We ran HISS on vacant O site near the junction of GeO2 with the (001) surface of Ge (5.1 Å into the amorphous GeO2 from interface 2, total charge 0, reaction: Ge-Ge + a free H atom → Ge• + H-Ge, or a bridge of H) (remark: one path at one site in one model; not checked against measurements) and found that its transition-state energy relative to the neutral site plus a free H atom is 0.04 eV and its E_FS relative to neutral site + free H atom is -2.35 eV.